DFT results

According to rev-vdW-DF2, the reaction RhH(PF3)4(g) + 2 Al(CH3)2Cl(g) → RhAl(s) + Al(CH3)Cl2(g) + 4 PF3(g) + 2 CH3(g) + CH4(g) (remark: this method missed its lab check, putting depositions too far uphill) has a ΔE_elec of reaction of 2.85 eV, a free energy change of the reaction at 200 °C, 1 bar of each gas of -0.81 eV, a free energy change of the reaction at 300 °C, 1 bar of each gas of -1.49 eV and a free energy change of the reaction at 400 °C, 1 bar of each gas of -2.16 eV.